* Co3NiCu3Hg (P-6m2): LDA (VWN) magnetic moment 0.60 μB/atom